Calculated properties

According to mBJ, Ga₃AlIn₂N₆ (P31m) has a calculated band gap E_g of 2.38 eV.
In experiments on unstrained AlN (wurtzite, P63mc), the band gap is 6.2 eV (300 K, direct). At the mBJ level, wurtzite AlN (P63mc) (on the lattice of GaN) shows a calculated band gap E_g of 4.38 eV.
At the LDA level, ordered Ba₀.₅Sr₀.₅ZrO₃ (Amm2) (uniaxial ε_[001] = +2.4%, ε_⊥ = 0) shows a calculated band gap E_g of 3.10 eV.
According to PW91, ordered K₀.₅Li₀.₅HTe (Pm) (+0.8% uniaxial strain parallel to [001]) has a calculated band gap E_g of 2.30 eV.
As measured, CaF2 (Fm-3m) has a band gap of 12.6 eV. At the LDA level, α-CaF₂ shows a calculated band gap E_g of 6.99 eV.
According to HSE06@PBE, In₆P₅As (Cm) (-2% uniaxial strain parallel to [001]) has a calculated band gap E_g of 1.14 eV.
According to PBEsol, SnSi4Ge5 (R3m) has a calculated band gap E_g of 0.00 eV.
According to HSE06@PBE, AgHF₂ (R3̄m) (in the NaHF₂ lattice) has a calculated band gap E_g of 3.27 eV.
At the rev-vdW-DF2 level, ordered Sn₀.₇₅Ge₀.₂₅O (Cm) (external pressure of 6 GPa) shows a calculated band gap E_g of 1.04 eV.
According to HSE03, Ga₂Sb₃N₄As (Imm2) (in the Ga₂Al₃N₄As lattice) has a calculated band gap E_g of 0.00 eV.
According to LDA+U, MnB₂VO₆ (R3̄) has a calculated band gap E_g of 0.00 eV.
At the HSE06@PBE level, GeHf₅N₈ (Pm) shows a calculated band gap E_g of 2.42 eV.
At the PBE0@PBE level, HfZr3O8 (I-42m) shows a calculated band gap E_g of 6.90 eV.
At the r2SCAN level, La₂AsN₂ (I4/mmm) (external pressure of 2 GPa) shows a calculated band gap E_g of 0.00 eV.
At the PBE0 level, GeSi2O6 (C222) (-0.5% uniaxial strain along [001]) shows a calculated band gap E_g of 7.43 eV.
At the LDA level, spinel ZnIn₂O₄ (Fd3̄m) (+2% uniaxial strain parallel to [111]) shows a calculated band gap E_g of 1.00 eV.
According to LDA, Ga₂AlBN₄ (Pmm2) has a calculated band gap E_g of 2.23 eV.
According to HSE06@PBE, ordered Hf₀.₇₅Zr₀.₂₅O₂ (P4̄m2) ((100) plane strained biaxially by -0.5%) has a calculated band gap E_g of 6.32 eV.
According to GW (G₀W₀@PBE), ordered CuIn₀.₅Ga₀.₅O₂ (P3̄m1) has a calculated band gap E_g of 1.48 eV.
According to GLLB-SC, ordered Sc₀.₂₅Al₀.₇₅N (Cm) ((100) plane strained biaxially by -1%) has a calculated band gap E_g of 5.90 eV.
At the HSE06@PBE level, a sheet of SnPbSSe (+0.75% biaxial strain in its plane) shows a calculated band gap E_g of 1.72 eV.
According to PBE, InScS3 (P63/mmc) has a calculated band gap E_g of 0.96 eV.
At the r2SCAN+D3(BJ) level, ordered AlP₀.₅As₀.₅ (R3m) ((0001) plane strained biaxially by +1%) shows a calculated band gap E_g of 1.79 eV.
At the r2SCANh level, LuScTa₂O₈ (P2) ((001) plane strained biaxially by -0.75%) shows a calculated band gap E_g of 5.60 eV.